Computed values

SnZnAu₂Sr in F222, F222 order / PBEsol / formation energy: -0.52 eV atom⁻¹
Ru₃YSi₂ in P6/mmm, -1% biaxial strain in the (10-10) plane / r2SCAN / average volume per atom: 15.8 Å3/atom
Cu₄PdSr in P-6m2 / HSE12s / mean density of states in a window of roughly ±0.2 eV centred on E_F: 0.234 states/eV per atom
Zn₄TeSSe₂ in Cm, +2.4% uniaxial strain along [010] / Stillinger-Weber (force field) / strain energy: 4.380 meV per atom / stress along the uniaxial loading direction (positive for tension): 2.464 GPa
CuPd₂Pt₃ in P-3m1, at 6 GPa / EAM (force field) / average volume per atom: 13.8 Å3/atom
Co₄W₃Ta₂ in P-3m1 / PET-OMat-S (machine-learned potential) / formation energy: 0.12 eV atom⁻¹
AlGa₂NP₂ in P3m1 / BEEF-vdW / formation energy: -0.32 eV atom⁻¹
SnSc₄GeSe₂ in P2/m / PBEsol / reflectance at 589 nm: 47.64 % / optical constant n at 589 nm: 2.905 / 589 nm extinction coefficient: 2.635 / optical constant n at 193 nm: 1.417 / 193 nm extinction coefficient: 1.865
ditantalum silicide in I4/mcm, +2.4% uniaxial strain along [110] / MACE-MPA-0 (machine-learned potential) / average volume per atom: 16.3 Å3/atom
FePd2Rh in I-4m2 / LDA / mean density of states in a window of roughly ±0.2 eV centred on E_F: 1.312 states/eV per atom / mean carrier speed at the Fermi energy: 2.532 10⁵ m/s / spin polarization around the Fermi energy: 10.46 % / max. atomic spin moment m_s: 2.961 μB / spin-orbit-induced magnetic anisotropy energy (positive for an easy axis): -0.183 meV per atom / magnetocrystalline anisotropy energy density (positive for an easy axis): -2.203 MJ/m³
Pt₃V₂ in Cmcm, on the lattice of V2Ni3 / AM05 / mean density of states in a window of roughly ±0.2 eV centred on E_F: 0.702 states/eV per atom
AlPdAg₅ in P1, at 4 GPa / LDA / mean density of states in a window of roughly ±0.2 eV centred on E_F: 0.303 states/eV per atom